{"compound": "Zr2GaC", "space_group": "R3m", "system": "(11-20) surface, 6.6 Å film", "method": "r2SCAN", "mean NN distance [Å]": 2.268, "z_max − z_min of the slab's atomic positions [Å]": 4.925, "shortest interatomic distance [Å]": 2.139}
{"compound": "VNiGe", "space_group": "No. 11", "system": "(010) slab, thickness t = 8.1 Å", "method": "PBEsol", "calculated band gap E_g [eV]": 0.00}
{"compound": "ordered Cd₀.₂Hg₀.₈Se₀.₂Te₀.₈", "space_group": "No. 44", "method": "PBEsol", "atomic volume [Å3/atom]": 33.3}
{"compound": "beta-B₃Si", "system": "manganese-for-silicon substitution (Mn_Si) (site 1 of 2), 1/16 substitution", "method": "PBEsol", "net spin magnetization integrated over the cell [μB]": 3, "largest atomic spin magnetic moment [μB]": 2.745}
{"compound": "ordered K₀.₅Na₀.₅MgP", "space_group": "No. 99", "system": "neutral phosphorus monovacancy (V_P) (site 2 of 2), 24-atom supercell, referenced to the pure elements", "method": "PBEsol", "remark": "doubtful", "formation enthalpy [eV]": 3.48}
{"compound": "SnAu₂F₈", "space_group": "No. 2", "system": "nanosheet, 2L", "method": "HSE06+D3(BJ)", "calculated band gap E_g [eV]": 3.24}
{"compound": "Sc₄SbTe₃", "space_group": "No. 12", "method": "r2SCAN", "DOS near E_F (about ±0.4 eV) [states/eV per atom]": 0.685}
{"compound": "Cu2ZnSiSSe3", "space_group": "Cm", "system": "(010) surface, 3.8 Å film", "method": "HSE06", "surface formation energy [J m-2]": 0.39}
{"compound": "L12 Pt₃Ag", "space_group": "No. 221", "system": "aluminum-for-platinum substitution (Al_Pt), 1/24 substitution", "method": "r2SCAN-L", "DOS near E_F (about ±0.4 eV) [states/eV per atom]": 0.815}
{"compound": "caesium uranate", "space_group": "No. 139", "system": "(100) slab, thickness t = 10.9 Å", "method": "TASK", "electron affinity [eV]": 1.65}
{"compound": "Sr₂Ag₃ZnAl₄", "space_group": "No. 21", "system": "magnesium-for-silver substitution (Mg_Ag) (4-fold site), 1/9 substitution", "method": "HSE06", "DOS near E_F (about ±0.4 eV) [states/eV per atom]": 0.392}
{"compound": "LiZnBO3", "space_group": "P-1", "method": "r2SCAN", "lattice parameter a [Å]": 5.060, "lattice constant b [Å]": 6.004, "c [Å]": 7.991}
{"compound": "WSnS₃Se", "space_group": "No. 44", "system": "(110) slab, thickness t = 5.1 Å", "method": "r2SCAN+SOC", "remark": "doubtful", "DOS near E_F (about ±0.2 eV) [states/eV per atom]": 0.345}
{"compound": "Ca₂Pd₃AgAs₄", "space_group": "No. 115", "system": "neutral arsenic-on-silver antisite (As_Ag), 40-site supercell", "method": "PBEsol", "DOS near E_F (about ±0.4 eV) [states/eV per atom]": 0.358}
{"compound": "TaTi₃C₄", "space_group": "No. 221", "system": "neutral carbon interstitial (Cᵢ), 32-atom supercell, referenced to the pure elements", "method": "PBEsol", "remark": "doubtful", "formation enthalpy [eV]": 3.71}
{"compound": "TaCoCuAl", "space_group": "No. 99", "method": "PBEsol", "atomic volume [Å3/atom]": 13.0}
{"compound": "In3Ga3AsSb5", "space_group": "P3m1", "system": "neutral In vacancy (site 1 of 3), 36-atom cell", "method": "PBEsol", "remark": "doubtful: the moment doesn't fit the electron count, so bands are partly filled on this k-mesh", "net spin magnetization integrated over the cell [μB]": 0.555, "largest atomic spin magnetic moment [μB]": 0.064}
{"compound": "Sc₂HfS₄", "space_group": "No. 65", "system": "neutral scandium monovacancy (V_Sc), 28-atom supercell, referenced to the pure elements", "method": "r2SCAN", "formation enthalpy [eV]": 2.23}
{"compound": "Bi₃SbSe₈", "space_group": "No. 1", "method": "LDA", "remark": "doubtful: it includes the strain energy of another functional's geometry", "formation energy referenced to the C2/m phases of SbSe₂ and BiSe₂ [meV per atom]": 0.656}
{"compound": "Ni₅SbGe₂S₈", "space_group": "No. 111", "system": "dopant pair: middle", "method": "r2SCAN+SOC", "DOS near E_F (about ±0.4 eV) [states/eV per atom]": 0.716}
{"compound": "Bi₄V₂O₁₁", "space_group": "No. 2", "system": "neutral oxygen monovacancy (v_O) (site 4 of 6), 34-site supercell", "method": "PBEsol+DMFT", "largest lasting magnetic moment of any d shell in the paramagnetic regime [μB]": 0.062, "instantaneous d-shell moment (maximum over sites) [μB]": 1.516}
{"compound": "LaY₂Cu₂Al₇", "space_group": "No. 12", "system": "neutral lanthanum-on-copper antisite (La_Cu), 36-atom supercell, referenced to the pure elements", "method": "HSE06", "remark": "doubtful: it includes the strain energy of another functional's geometry", "formation enthalpy [eV]": 3.41}
{"compound": "ordered BeHg₀.₅Zn₀.₅Te₂", "space_group": "No. 156", "system": "(112̄0) slab, thickness t = 8.3 Å", "method": "HSE06", "surface formation energy [J m-2]": 0.13}
{"compound": "Pb3Cd5S6Te2", "space_group": "Cm", "method": "HSE06", "lattice parameter a [Å]": 29.70, "lattice constant b [Å]": 4.284, "c [Å]": 7.343}